compound, space group, system, method, remark, result
α-quartz O2Si, "P3_221, trigonal", "S-N pair (SO–NO), lowest-energy structure taken separately for each charge", HSE06, the supercell may bias an open shell's anisotropy; its two charges lie on unlike sites or axes; not checked against measurements, "thermodynamic transition level ε(0/-1) relative to the valence band maximum at a hydrostatic volumetric strain of -1.5% 3.701 eV; thermodynamic transition level ε(0/-1) relative to the valence band maximum at a hydrostatic volumetric strain of +1.5% 3.672 eV; (0/-1) charge transition level above the VBM at -2% biaxial strain in the (001) plane 3.712 eV; (0/-1) charge transition level above the VBM at +2% biaxial strain in the (001) plane 3.645 eV; CTL (0/-1) from the valence band edge at -1% strain, [100] uniaxial loading, most favourable orientation 3.687 eV; CTL (0/-1) from the valence band edge at +1% strain, [100] uniaxial loading, most favourable orientation 3.662 eV"
c-In2O3, -, "W-C pair (WIn–CO), lowest-energy structure taken separately for each charge", HSE06, not checked against measurements, "thermodynamic transition level ε(+3/+1) relative to the valence band maximum at a hydrostatic volumetric strain of -1.5% 1.764 eV; thermodynamic transition level ε(+3/+1) relative to the valence band maximum at a hydrostatic volumetric strain of +1.5% 1.852 eV; ε(+3/+1) − E_VBM at -2% (001) biaxial strain, lowest-energy orientation 1.758 eV; ε(+3/+1) − E_VBM at +2% (001) biaxial strain, lowest-energy orientation 1.891 eV; CTL (+3/+1) from the valence band edge at -1% strain, [110] uniaxial loading, most favourable orientation 1.807 eV; CTL (+3/+1) from the valence band edge at +1% strain, [110] uniaxial loading, most favourable orientation 1.826 eV"
InP, -, "Ta substitutional on In (TaIn), lowest-energy structure taken separately for each charge", HSE06, -, "thermodynamic transition level ε(+2/+1) relative to the valence band maximum at a hydrostatic volumetric strain of -1.5% 0.518 eV; thermodynamic transition level ε(+2/+1) relative to the valence band maximum at a hydrostatic volumetric strain of +1.5% 0.566 eV; ε(+2/+1) − E_VBM at -2% (001) biaxial strain, lowest-energy orientation 0.413 eV; ε(+2/+1) − E_VBM at +2% (001) biaxial strain, lowest-energy orientation 0.425 eV; CTL (+2/+1) from the valence band edge at -1% strain, [110] uniaxial loading, most favourable orientation 0.477 eV; CTL (+2/+1) from the valence band edge at +1% strain, [110] uniaxial loading, most favourable orientation 0.513 eV"
ordered Hf0.5Zr0.5O2, "Pc, monoclinic", "Y-Ta pair (YZr–TaHf), ordered phase of the alloy, minimum-energy defect configuration at each q", HSE06, the supercell may bias an open shell's anisotropy; not checked against measurements, thermodynamic transition level ε(0/-1) relative to the valence band maximum at a hydrostatic volumetric strain of -1.5% 4.840 eV; thermodynamic transition level ε(0/-1) relative to the valence band maximum at a hydrostatic volumetric strain of +1.5% 4.761 eV; (0/-1) charge transition level above the VBM at -2% biaxial strain in the (001) plane 4.842 eV; (0/-1) charge transition level above the VBM at +2% biaxial strain in the (001) plane 4.789 eV; (0/-1) charge transition level above the VBM at -1% strain under uniaxial stress along [100] 4.762 eV; (0/-1) charge transition level above the VBM at +1% strain under uniaxial stress along [100] 4.827 eV
SeZn, -, "Zn-site vacancy (VZn), lowest-energy structure taken separately for each charge", HSE06, not checked against measurements, thermodynamic transition level ε(0/-1) relative to the valence band maximum at a hydrostatic volumetric strain of -1.5% 0.627 eV
α-Al2O3, "R-3c, rhombohedral", "interstitial Ta (Ta_{i}), lowest-energy structure taken separately for each charge", HSE06, the supercell may bias an open shell's anisotropy; not checked against measurements, thermodynamic transition level ε(+3/+1) relative to the valence band maximum at a hydrostatic volumetric strain of -1.5% 5.236 eV; thermodynamic transition level ε(+3/+1) relative to the valence band maximum at a hydrostatic volumetric strain of +1.5% 5.308 eV; (+3/+1) charge transition level above the VBM at -2% biaxial strain in the (001) plane 5.214 eV; (+3/+1) charge transition level above the VBM at +2% biaxial strain in the (001) plane 5.092 eV; (+3/+1) charge transition level above the VBM at -1% strain under uniaxial stress along [100] 5.262 eV; (+3/+1) charge transition level above the VBM at +1% strain under uniaxial stress along [100] 5.239 eV
beta-N4Si3, "P6_3/m, hexagonal", "vacancy-Ge pair (VN–GeSi), lowest-energy structure taken separately for each charge", HSE06, the supercell may bias an open shell's anisotropy; its two charges lie on unlike sites or axes; not checked against measurements, "thermodynamic transition level ε(0/-1) relative to the valence band maximum at a hydrostatic volumetric strain of -1.5% 2.952 eV; thermodynamic transition level ε(0/-1) relative to the valence band maximum at a hydrostatic volumetric strain of +1.5% 2.969 eV; (0/-1) charge transition level above the VBM at -2% biaxial strain in the (001) plane 2.585 eV; CTL (0/-1) from the valence band edge at -1% strain, [100] uniaxial loading, most favourable orientation 2.932 eV; CTL (0/-1) from the valence band edge at +1% strain, [100] uniaxial loading, most favourable orientation 3.081 eV"
hexagonal La2O3, -, "vacancy-Zr pair (VLa–ZrLa), lowest-energy structure taken separately for each charge", HSE06, the supercell may bias an open shell's anisotropy; not checked against measurements, "thermodynamic transition level ε(-2/-3) relative to the valence band maximum at a hydrostatic volumetric strain of -1.5% 5.105 eV; thermodynamic transition level ε(-2/-3) relative to the valence band maximum at a hydrostatic volumetric strain of +1.5% 5.050 eV; (-2/-3) charge transition level above the VBM at -2% biaxial strain in the (001) plane 5.203 eV; (-2/-3) charge transition level above the VBM at +2% biaxial strain in the (001) plane 4.852 eV; CTL (-2/-3) from the valence band edge at -1% strain, [100] uniaxial loading, most favourable orientation 5.057 eV; CTL (-2/-3) from the valence band edge at +1% strain, [100] uniaxial loading, most favourable orientation 5.041 eV"